Ag3V in P6_3/mmc by MN15-L => density of states within about 0.2 eV of the Fermi energy 0.625 states/eV per atom, maximum local spin moment 2.921 Bohr magnetons
FeCeGe2 in Cmcm, using the CeFeSi2 cell parameters by DFT (PBEsol) => density of states within about 0.2 eV of the Fermi energy 1.139 states/eV per atom
Ta2MoSe4Te2 in P3m1, +3% biaxial strain in the (0001) plane by hybrid DFT (HSE06) => density of states within about 0.2 eV of the Fermi energy 0.566 states/eV per atom
Ga2CuMg6 in P-62m by hybrid DFT (HSE06) => density of states within about 0.2 eV of the Fermi energy 0.326 states/eV per atom
Nb2Ru5 in R-3m, on the lattice of Mo2Ru5 by r2SCAN+SOC => density of states within about 0.2 eV of the Fermi energy 1.169 states/eV per atom
PdCu in R-3m, at 3 GPa by DFT (PBEsol) => density of states within about 0.2 eV of the Fermi energy 0.465 states/eV per atom, average Fermi velocity 6.442 10⁵ m/s
UIrGa5 in P4/mmm, +1.5% uniaxial strain along [100], other dimensions held by hybrid DFT (HSE06) => density of states within about 0.2 eV of the Fermi energy 0.453 states/eV per atom, strain energy E_s -1.006 meV atom⁻¹, uniaxial tensile stress (negative in compression) 1.599 GPa
InTe2 in P-3m1 by DFT (PBEsol) => density of states within about 0.2 eV of the Fermi energy 0.534 states/eV per atom, average Fermi velocity 8.178 10⁵ m/s, Voigt–Reuss–Hill shear modulus 16.85 GPa, Hill Young's modulus E_H 45.74 GPa, C11 76.91 GPa, C12 40.46 GPa
ordered In2Se0.5S0.5 in Amm2 by WC => density of states within about 0.2 eV of the Fermi energy 0.266 states/eV per atom
Zn3CoLa in Pm-3m, at a pressure of 5 GPa by WC => density of states within about 0.2 eV of the Fermi energy 0.770 states/eV per atom, maximum local spin moment 0.000 Bohr magnetons
hexagonal SnNi3, at a pressure of 4 GPa by OFR2 => density of states within about 0.2 eV of the Fermi energy 0.582 states/eV per atom
Ti2Fe2Ir2SnAl in P-4m2 by WC => density of states within about 0.2 eV of the Fermi energy 0.416 states/eV per atom, spin polarization ratio near the Fermi energy 94.00 %, maximum local spin moment 0.641 Bohr magnetons
Pt2S3 in R-3m, at 4.5 GPa by rev-vdW-DF2 => density of states within about 0.2 eV of the Fermi energy 0.253 states/eV per atom
HfZr2Se6 in P-3m1 by DFT-LDA (remark: doubtful: it relaxed to a cell whose proportions differ from the given one's by over 8%) => density of states within about 0.2 eV of the Fermi energy 0.330 states/eV per atom
GaPd6Ca2 in C2/m by rev-vdW-DF2 => density of states within about 0.2 eV of the Fermi energy 0.382 states/eV per atom
RhZn2Ga in P21/m, +1% biaxial strain in the (001) plane by DFT (r2SCAN) => density of states within about 0.2 eV of the Fermi energy 0.359 states/eV per atom, strain energy E_s 1.944 meV atom⁻¹, mean in-plane stress σ_∥ (positive = tensile) 2.307 GPa